When Hf3Ni3Ge2Si (P-62m, no. 189) (+2.4% biaxial strain in the (10-10) plane) is calculated with SevenNet-0 (machine-learned potential), the elastic strain energy is 9.629 meV atom⁻¹ and the average in-plane stress (tensile positive) is 4.283 GPa.
When alpha-Ga4GeO8 (-1.5% uniaxial strain along [010]) is calculated with GFN1-xTB (tight binding), the elastic strain energy is 1.331 meV atom⁻¹ and the uniaxial stress σ (positive in tension) is -2.483 GPa.
When chalcopyrite CuGaS2 (I-42d) (-3% uniaxial strain along [110], other dimensions held) is calculated with DFT-HSE06 (remark: doubtful: two programs disagree under PBEsol), the elastic strain energy is 7.844 meV atom⁻¹.
When RuAl2 (I4/mmm, no. 139) (-1% uniaxial strain along [110]) is calculated with DFT-PBEsol, the elastic strain energy is 1.354 meV atom⁻¹ and the uniaxial stress σ (positive in tension) is -3.058 GPa.
We ran DFT-r2SCAN on GeO2 (C2/m) (-0.5% uniaxial strain along [001]) and found that its elastic strain energy is 0.042 meV atom⁻¹ and its uniaxial stress σ (positive in tension) is -0.118 GPa.
When CaV2O6 (C2/m, no. 12) (+1.2% biaxial strain in the (001) plane) is calculated with SevenNet-0 (machine-learned potential) (remark: doubtful: it relaxed to a cell whose proportions differ from the given one's by over 8%), the elastic strain energy is 0.988 meV atom⁻¹ and the average in-plane stress (tensile positive) is 0.810 GPa.
When MgZn4O5 (Immm) (+2% biaxial strain in the (001) plane, other dimensions held) is calculated with MACE-MPA-0+D3(BJ) (machine-learned potential), the elastic strain energy is 10.04 meV atom⁻¹ and the average in-plane stress (tensile positive) is 7.780 GPa.
We ran PET-OMat-S+D3(BJ) (machine-learned potential) on C6Br4O6Ru2 (C2/m, no. 12) (+2.4% shear strain between [100] and [010]) and found that its elastic strain energy is 0.126 meV atom⁻¹ and its tangential stress is 0.090 GPa.
When B5P2Bi2Sb (R3m) (-3.6% biaxial strain in the (11-20) plane, other dimensions held) is calculated with DFT-PBEsol, the elastic strain energy is 40.54 meV atom⁻¹ and the average in-plane stress (tensile positive) is -12.05 GPa.
We ran DFT-HSE06 on rock-salt CdO (+2% biaxial strain in the (001) plane) and found that its elastic strain energy is 5.822 meV atom⁻¹ and its average in-plane stress (tensile positive) is 3.394 GPa.
We ran HSEsol on Bi-IV (Cmce, no. 64) (-3% uniaxial strain along [010]) (remark: doubtful) and found that its elastic strain energy is 4.790 meV atom⁻¹.
We ran CHGNet 0.3.0 (machine-learned potential) on Ti4CoNiAl5 (Pm, no. 6) (-2% biaxial strain in the (010) plane) and found that its elastic strain energy is 4.594 meV atom⁻¹ and its average in-plane stress (tensile positive) is -2.221 GPa.
We ran DFT-PBEsol on AgCu2S2O10 (C2/m, no. 12) (-1% uniaxial strain along [010]) and found that its elastic strain energy is 0.394 meV atom⁻¹ and its uniaxial stress σ (positive in tension) is -0.603 GPa.
We ran MACE-MPA-0 (machine-learned potential) on Sc2ZrTiCo4 (P4/mmm, no. 123) (+3.6% biaxial strain in the (100) plane, other dimensions held) and found that its elastic strain energy is 33.55 meV atom⁻¹ and its average in-plane stress (tensile positive) is 9.202 GPa.
We ran CHGNet 0.3.0 (machine-learned potential) on Sr3MoO6 (P21/c, no. 14) (-1% biaxial strain in the (100) plane) and found that its elastic strain energy is 0.994 meV atom⁻¹ and its average in-plane stress (tensile positive) is -1.055 GPa.
We ran MACE-MPA-0+D3(BJ) (machine-learned potential) on K4Li2AlGaP4 (I222) (+1.5% biaxial strain in the (001) plane) and found that its elastic strain energy is 2.294 meV atom⁻¹ and its average in-plane stress (tensile positive) is 1.084 GPa.